First-principles data

PBEsol gives MgHgSi2S6 (R3) a density of 4.253 g/cm³, a mean distance to the nearest neighbour of 2.330 Å, a lattice constant a of 6.061 Å, a lattice constant c of 17.43 Å and a mean distance from S to its 2 nearest neighbours of 2.313 Å.